{"compound": "Hf-Zr-Zn compound HfZrZn", "space_group": "No. 107", "method": "DFT (PBEsol)", "Debye temperature from elastic wave velocities [K]": 274.0}
{"compound": "Zn3CdTe4", "space_group": "P-43m", "method": "bond-order (force field)", "Debye temperature from elastic wave velocities [K]": 200.1}
{"compound": "CuAu-I-type Ga2SbAs", "method": "PET-OMat-S (machine-learned potential)", "Debye temperature from elastic wave velocities [K]": 278.7}
{"compound": "Co6PdPtSi8", "space_group": "R3", "method": "GFN1-xTB (tight binding)", "Debye temperature from elastic wave velocities [K]": 390.3}